Crystal & System & Functional & Remark & Result \\
\hline
conversion of C6H6* and O* to OH* and cyclic CCHCHCHCHCH* on ruthenium (10-15) & - & r²SCAN+rVV10//rev-vdW-DF2 & not checked against measurements & ΔEr (each adsorbed species calculated separately) 0.04 eV \\
mono-H-terminated Si(111), one H per top-layer Si & etch step (*Si)2SiBr2 + Br2(g) → (*Si)SiBr3 + *SiBr (Br2 breaking the Si-Si back bond; once the site has reacted with 1 HBr), surface area of 1.15 nm² per cell & rev-vdW-DF2//r²SCAN+rVV10 & not checked against measurements; a ligand bridges two atoms, which the equation doesn't show; other bonds change too & reaction energy relative to the separated reactants 0.11 eV \\
Al(CH3)I(a) → AlI(a) + CH3(a) on the molybdenum (111) surface & - & optB88-vdW//rev-vdW-DF2 & this method puts whole depositions too far uphill & ΔEr (each adsorbed species calculated separately) -0.07 eV \\
amorphous SiO2 with 4.1×10¹⁴ OH/cm² & reaction C4H7O2* + H* → C3H8 + CO2* at a full inhibitor layer of butanoic acid (bound by nPrCOOH + OH* → C4H7O2* + H2O; 3.4 per nm²), A = 1.45 nm² per cell & r²SCAN+rVV10 & this method missed its lab check on layers' densities and losses; one patch of a glass that a learned potential made; the slab has a lower form & reaction energy to the separated products 1.91 eV \\
Al(N(CH3)2)Cl2* → Al(N(CH3)2)Cl* + Cl* on the Al/Sc-terminated Al3Sc(111) surface & - & optB88-vdW//rev-vdW-DF2 & this method puts whole depositions too far uphill & ΔEr (each adsorbed species calculated separately) -0.01 eV \\
reaction Mo(N(CH3)2)4* → Mo(N(CH3)2)3* + N(CH3)2* on Si-terminated tetragonal MoSi2(112) precovered with 15.7 Si per nm² & in-plane cell area 1.65 nm² & RPBE//rev-vdW-DF2 & this method puts whole depositions too far uphill; the surface itself rearranges; the layer rearranges into a lower form than its reference; an adsorbed state may be short-lived; the search may have missed a lower arrangement of the layer; the layer is metastable & ΔEr (each adsorbed species calculated separately) -1.87 eV \\
amorphous Ta2O5 with 4.7×10¹⁴ OH/cm² & reaction [C2H5O]* + MoCl5 → Cl* + [C2H5O]MoCl4 at a full inhibitor layer of ethanol (bound by EtOH + OH* → C2H5O* + H2O; 4.7 per nm²), less one molecule per cell,, A = 1.27 nm² per cell & optB88-vdW//r²SCAN+rVV10 & not checked against measurements; in the adsorbed product the ligand only bridges to the surface; one patch of a glass that a learned potential made; the slab has a lower form & energy of the adsorbed products relative to the separated reactants -1.37 eV \\
the reaction CCHCHC(O)CHC* → CCHCHCCHC* + O* on Rh(111) & - & optB88-vdW//rev-vdW-DF2 & not checked against measurements & ΔEr (each adsorbed species calculated separately) -0.33 eV \\
the reaction OH* → H* + O* on Si-terminated C49-TiSi2(021) (axes a < c < b) & - & RPBE//rev-vdW-DF2 & not checked against measurements & ΔEr (each adsorbed species calculated separately) -0.27 eV \\